| Crystal | Case | Theory | Remark | Result |
|---|---|---|---|---|
| interstitial Ge in amorphous Mo2C | seeded in the largest open-volume sites and relaxed, site-averaged | DFT-r2SCAN | this method missed its lab check; a learned potential made the glass; some hops end in hardly any well; some hops don't start from their lowest state; single hops understate the barrier to diffusion | migration barrier of the lowest-energy single hop, relative to its starting site 1.86 eV; saddle-point energy of the lowest-barrier hop relative to bulk Ge 3.04 eV |
| interstitial Y in amorphous ZrB2 | seeded in the largest open-volume sites and relaxed, site-averaged | RPBE on r2SCAN geometries | the same calculation in r2SCAN missed its lab check; a learned potential made the glass; the glass settled further at some sites; single hops understate the barrier to diffusion | migration barrier of the lowest-energy single hop, relative to its starting site 2.42 eV; saddle-point energy of the lowest-barrier hop relative to bulk Y 3.87 eV |
| interstitial In in amorphous W64B20N16 | seeded in the largest open-volume sites and relaxed, site-averaged | DFT-r2SCAN | this method missed its lab check; a learned potential made the glass; other atoms move most in some hops; some hops don't start from their lowest state; single hops understate the barrier to diffusion | migration barrier of the lowest-energy single hop, relative to its starting site 2.43 eV; saddle-point energy of the lowest-barrier hop relative to bulk In 4.69 eV |
| an extra P atom in amorphous Ru46W28N26 | relaxed from the largest voids, mean over sites | PBEsol on r2SCAN geometries | the same calculation in r2SCAN missed its lab check; a learned potential made the glass; the glass settled further at some sites; single hops understate the barrier to diffusion | migration barrier of the lowest-energy single hop, relative to its starting site 0.89 eV; saddle-point energy of the lowest-barrier hop relative to bulk P 0.01 eV |
| interstitial Bi in amorphous Ru50Ti50 | seeded in the largest open-volume sites and relaxed, site-averaged | PBEsol on r2SCAN geometries | the same calculation in r2SCAN missed its lab check; a learned potential made the glass; other atoms move most in some hops; single hops understate the barrier to diffusion | migration barrier of the lowest-energy single hop, relative to its starting site 0.80 eV |
| interstitial Na in amorphous WSi2 | seeded in the largest open-volume sites and relaxed, site-averaged | DFT-r2SCAN | this method missed its lab check; a learned potential made the glass; some hops end in hardly any well; other atoms move most in some hops; single hops understate the barrier to diffusion | migration barrier of the lowest-energy single hop, relative to its starting site 1.92 eV; saddle-point energy of the lowest-barrier hop relative to bulk Na 2.75 eV |
| an extra Sb atom in amorphous Ta4N | relaxed from the largest voids, mean over sites | PBEsol on r2SCAN geometries | the same calculation in r2SCAN missed its lab check; a learned potential made the glass; the glass settled further at some sites; other atoms move most in some hops; single hops understate the barrier to diffusion | migration barrier of the lowest-energy single hop, relative to its starting site 2.24 eV; saddle-point energy of the lowest-barrier hop relative to bulk Sb 2.03 eV |
| interstitial In in amorphous Mo2C | seeded in the largest open-volume sites and relaxed, site-averaged | RPBE on r2SCAN geometries | the same calculation in r2SCAN missed its lab check; a learned potential made the glass; single hops understate the barrier to diffusion | migration barrier of the lowest-energy single hop, relative to its starting site 2.22 eV; saddle-point energy of the lowest-barrier hop relative to bulk In 4.53 eV |
| interstitial Y in amorphous Ti35Al15N50 | seeded in the largest open-volume sites and relaxed, site-averaged | PBEsol on r2SCAN geometries | the same calculation in r2SCAN missed its lab check; a learned potential made the glass; the glass settled further at some sites; other atoms move most in some hops; single hops understate the barrier to diffusion | migration barrier of the lowest-energy single hop, relative to its starting site 1.92 eV; saddle-point energy of the lowest-barrier hop relative to bulk Y 0.24 eV |
| interstitial Y in amorphous Ru37Ta37N26 | seeded in the largest open-volume sites and relaxed, site-averaged | DFT-r2SCAN | this method missed its lab check; a learned potential made the glass; some hops end in hardly any well; single hops understate the barrier to diffusion | migration barrier of the lowest-energy single hop, relative to its starting site 2.73 eV; saddle-point energy of the lowest-barrier hop relative to bulk Y 2.07 eV |